* ZrSi₂ (Cmcm), Rh solute, rich limits set by the pure elements or spontaneous vacancies, ignoring other compounds: r²SCAN (remark: this method missed its lab check) equilibrium E_a for Si-vacancy-assisted diffusion from the ground-state site, Zr-rich 1.89 eV, equilibrium E_a for Si-vacancy-assisted diffusion from the ground-state site, Si-rich 3.48 eV
* TiSi (Pnma), Zn solute, rich limits set by the pure elements or spontaneous vacancies, ignoring other compounds: RPBE on r²SCAN geometries (remark: the same calculation in r2SCAN missed its lab check) equilibrium E_a for Si-vacancy-assisted diffusion from the ground-state site, Ti-rich 3.85 eV, equilibrium E_a for Si-vacancy-assisted diffusion from the ground-state site, Si-rich 5.33 eV